First-principles data

Bi2Se3O10 in C2/c, P substituting for Se (3-fold site), 1 in 6 / r2SCAN+D3(BJ)-ATM (remark: doubtful) / calculated largest energy gap near the Fermi level 1.347 eV